First-principles data

DFT (PBEsol) predicts that Mg2TiO4 (space group Imma) (under an applied pressure of 4 GPa) has a theoretical Eg of 3.43 eV.
PBEsol+DMFT predicts that Co2AuCu2In (space group P3m1) (under an applied pressure of 16 GPa) has a theoretical Eg of 0.00 eV.
r2SCAN0 gives Bi2O2Se (space group I4/mmm) (+1.5% strain along the [100] axis, no transverse cell relaxation) a theoretical Eg of 1.89 eV.
r2SCAN+SOC predicts that Cr2Se2ClI (space group Pmm2) (+3% biaxial strain in the (001) plane) (remark: doubtful: the gap is so narrow that the bands may be crossed or inverted) has a theoretical Eg of 0.13 eV.
HSE06 hybrid DFT gives RuNiSi (space group P4/nmm) (at the lattice parameters of PtNiSi) a theoretical Eg of 0.00 eV.
HSE03 gives Zr4SnC2Se (space group P-6m2) (-0.75% biaxial strain in the (0001) plane) a theoretical Eg of 0.00 eV.
HSE06 hybrid DFT gives PbCdSn2Se4 (space group P2/m) a theoretical Eg of 0.00 eV.
r2SCAN meta-GGA gives BaCu2O2 (space group I41/amd) (at the lattice parameters of SrCu2O2) a theoretical Eg of 1.60 eV.